DFT results

H-LaBO3 in P21/m was studied in PET-OMAD-S (machine-learned potential), where its B_0 equals 88 GPa.

Within SevenNet-l3i5 (machine-learned potential), Sc2Ru3Ir in R-3m is found to have a B_0 of 191 GPa.

Tl2LiAgThO4 in Cm was studied in MACE-MPA-0 (machine-learned potential), where its B_0 equals 22 GPa.

HfTiOS in P6_3mc was studied in MACE-MPA-0 (machine-learned potential) (remark: doubtful: it relaxed to a cell whose proportions differ from the given one's by over 8%), where its B_0 equals 146 GPa.